Computed values

compound, space group, system, theory, result
Ni0.75Fe0.25Ta2O6, P42/mnm, random alloy, r2SCAN+U, ΔHf -2.81 eV atom⁻¹
Ta4WMn, No. 123, "(001) facet, outermost layer Ta, subsurface W", DFT-r2SCAN, workfunction 4.09 eV